compound & symmetry & case & method & maximum first-shell bond length around actinium [Å] & avg. transverse strain εT [%] \\
\hline
Cs2Ac2SeS3 & Pm, no. 6 & +0.8% [100] uniaxial strain & r2SCAN meta-GGA & 3.146 & -0.218 \\